Calculations on ZnTe (zinc telluride) in #164 with r²SCAN+rVV10 yield a formation energy of -0.43 eV per atom. Experiment gives ZnTe (zincblende, F-43m) a formation enthalpy of -120.5 kJ/mol (298 K).

With r2SCAN, we obtain for a chemically disordered alloy of Sc₀.₃₇₅Bi₀.₆₂₅VO₄ in #141 a formation energy of -2.48 eV per atom.

With r²SCAN+rVV10, we obtain for PbSn₃Te₄ in #65 a formation energy of -0.33 eV per atom.

Calculations on a chemically disordered alloy of Zn₀.₅Fe₀.₅V₂O₄ in #88 with r²SCAN+U yield a formation energy of -2.29 eV per atom.

With r2SCAN, we obtain for a chemically disordered alloy of (Ga₀.₈₉₆Al₀.₁₀₄)₂O₃ in #167 a formation energy of -2.19 eV per atom.

With r2SCAN, we obtain for Cu3V2O8 in P21/c a formation energy of -1.71 eV per atom.

With r²SCAN+rVV10, we obtain for Hg2Cd2ZnTe5 in I-4m2 a formation energy of -0.37 eV per atom.

Calculations on a chemically disordered alloy of V₀.₅Nb₀.₅B in #63 with r2SCAN yield a formation energy of -0.82 eV per atom.

With r2SCAN, we obtain for Sc5SiS4 in I4/m a formation energy of -1.88 eV per atom.

Calculations on a random alloy of LaCu0.25Pt0.75Ge2 in Cmcm with r2SCAN yield a formation energy of -0.92 eV per atom.

Calculations on Ca₂CrNbO₆ in #14 with r²SCAN+U yield a formation energy of -3.13 eV per atom.

Calculations on a chemically disordered alloy of (Ni₀.₇₅Rh₀.₂₅)₂Ge in #62 with r2SCAN yield a formation energy of -0.32 eV per atom.

Calculations on a chemically disordered alloy of Co₂FeAl₀.₂₅Si₀.₇₅ in #225 with r2SCAN yield a formation energy of -0.42 eV per atom.

With r2SCAN, we obtain for a chemically disordered alloy of Nb₃Te₀.₂₅Pt₀.₇₅ in #223 a formation energy of -0.39 eV per atom.

With r2SCAN, we obtain for a random alloy of CaGe0.5Sn0.5 in Cmcm a formation energy of -0.73 eV per atom.

With r2SCAN, we obtain for a chemically disordered alloy of CuIn₀.₁₂₅B₀.₈₇₅S₂ in #122 a formation energy of -0.43 eV per atom.

With r²SCAN+rVV10, we obtain for a chemically disordered alloy of In₀.₉₃₃Ru₀.₀₆₇Sb in #216 a formation energy of -0.14 eV per atom.

With r2SCAN, we obtain for BaSr2FeO5 in Immm a formation energy of -2.55 eV per atom.

Calculations on GeVO₂ in #166 with r2SCAN yield a formation energy of -1.82 eV per atom.

With r²SCAN+U, we obtain for magnesioferrite (magnesium ferrite) a formation energy of -2.07 eV per atom. Experiment gives MgFe2O4 (Fd-3m) a formation enthalpy of -1430 kJ/mol (magnesioferrite, cubic, 298 K).

Calculations on ScPTe in #59 with r²SCAN+rVV10 yield a formation energy of -1.10 eV per atom.

With r²SCAN+U, we obtain for LuVO₃ perovskite a formation energy of -3.25 eV per atom.

With r2SCAN, we obtain for AgCu2AsS4 in I-42m a formation energy of -0.24 eV per atom.

With r²SCAN+U, we obtain for a chemically disordered alloy of Lu₀.₅Y₀.₅NiO₃ in #14 a formation energy of -2.49 eV per atom.

Calculations on a random alloy of Cu2Cd0.75Co0.25SnS4 in I-42m with r2SCAN yield a formation energy of -0.51 eV per atom.

With r2SCAN, we obtain for Ag₂SeO₃ (silver(I) selenite) in #14 a formation energy of -0.56 eV per atom. Measurements on it find a formation enthalpy of -87.3 kcal/mol (298 K).

Calculations on a random alloy of Co0.75Zn0.25Pt in P4/mmm with r2SCAN yield a formation energy of -0.24 eV per atom.

Calculations on GaSBr in Pca21 with r²SCAN+rVV10 yield a formation energy of -0.88 eV per atom.

With r2SCAN, we obtain for La₃CrWO₆S₃ in #176 a formation energy of -2.82 eV per atom.

Calculations on SnI₂O₆F₂ in #4 with r²SCAN+rVV10 yield a formation energy of -1.10 eV per atom.

With r²SCAN+rVV10, we obtain for TlCrTe₂ in #164 a formation energy of -0.43 eV per atom.

With r²SCAN+rVV10, we obtain for a chemically disordered alloy of Bi₈Te₄.₅Se₄.₅ in #166 a formation energy of -0.30 eV per atom.